When CaAs2O6 (P6_3/mcm, No. 193) is calculated with r2SCAN, the ΔHf is -1.93 eV atom⁻¹. When RbBa4TaNb12O22 (I4mm, No. 107) is calculated with r2SCAN, the ΔHf is -2.70 eV atom⁻¹. When Ca5Ag2N4 (P4/ncc, No. 130) is calculated with r2SCAN, the magnetic moment is 0.00 μ_B/atom. We ran r²SCAN+rVV10 on IrPO4 (Cmcm, No. 63) and found that its shear modulus μ is 76 GPa and its Young's modulus E is 196 GPa. We ran r²SCAN+rVV10 on Ca7Ge2S6 (R-3m, No. 166) and found that its magnetic moment is 0.00 μ_B/atom. We ran r2SCAN on KLiAu (P4/nmm, No. 129) and found that its volume per atom is 27.0 Å³/atom. We ran G₀W₀@r²SCAN on Ba2NdSbO6 (R-3) (remark: 4f levels left out) and found that its computed electronic energy gap Eg in the G0W0 approximation is 6.33 eV. We ran the study of doping limits (r²SCAN, against HSE06's band edges) on K2O2 (Cmce, No. 64) and found that its EF − EV at the p-type doping limit is -0.18 eV. We ran r2SCAN on the (001) Ca2RhNbO6 surface (P2_1/c, No. 14) and found that its surface energy is 1.44 J/m2. When MgWN2 (R3m, No. 160) is calculated with DD-RSH-CAM with spin-orbit coupling, the computed band gap Eg is 1.58 eV. When the (01-12) surface of MgAg6Al2 (P-3m1) is calculated with r2SCAN, the WF is 4.30 eV. When Pd7Al12 (P3m1) is calculated with MS2, the magnetic moment is 0.00 μ_B/atom.